{"formula": "SrCuIn₂Sn intermetallic", "sg": "I4mm", "xc": "r2SCAN meta-GGA", "ρλ figure of merit for c-axis transport [10⁻¹⁶ Ω m²]": 51.79}